First-principles data

The (010) surface of ZrP2 (Pnma) (5.2 Å film) was studied in DFT (PBEsol), where its work function Φ equals 4.19 eV.
A (111) slab of L12 PtNi3 (4.2 Å thin film) was studied in DFT-LDA, where its DOS within ~0.2 eV of E_F equals 1.833 states/eV per atom, its spin polarisation in the vicinity of the Fermi level equals -77.48 % and its highest spin moment of any atom equals 0.738 Bohr magnetons.
Within MEAM (force field), the (010) surface of NiFe (Cmmm) (16.1 Å film) is found to have a surface energy of 2.09 J/m2.
Within DFT (PBEsol), TaAsP (Cm) is found to have an E_form of -0.63 eV per atom.
A (100) slab of PtNiSi2 (Pmn21) (7.0 Å thin film) was studied in SevenNet-0 (machine-learned potential), where its surface energy equals 1.04 J/m2.
Within DFT (PBEsol), a (11-20) slab of ordered Ta0.5Nb0.5C (P-6m2) (3.7 Å thin film) is found to have a work function Φ of 4.14 eV.
Within rSCAN, the neutral point defect V_Ir in LaIrSi3 (I4mm) (25-atom cell, μ_i = μ_i(pure element)) (remark: doubtful: it includes the strain energy of another functional's geometry) is found to have an E_f of 4.00 eV.
Within DFT (PBEsol), the (11-20) surface of PtTe2 (P-3m1) (10.1 Å film) (remark: doubtful: it includes the strain energy of another functional's geometry) is found to have a surface energy of 0.92 J/m2.
A (110)-oriented film of IrAl (~11 Å thick, outermost Al replaced by Ga) was studied in DFT (PBEsol), where its work function Φ equals 5.07 eV.
A (0001) slab of TaW3 (R-3m) (5.6 Å thin film) was studied in DFT (PBE), where its DOS within ~0.2 eV of E_F equals 0.955 states/eV per atom.
Within DFT (PBE), the point defect Sb_Si (next to 1 C) in Si3CGe2 (P3m1) (1 of 12 replaced) (remark: doubtful: it includes the strain energy of another functional's geometry) is found to have a substitution energy of 1.65 eV.
Within DFT (PBE), a (001) slab of silicon (4.1 Å layer with hydrogen surface passivation) is found to have an electron affinity of 3.36 eV.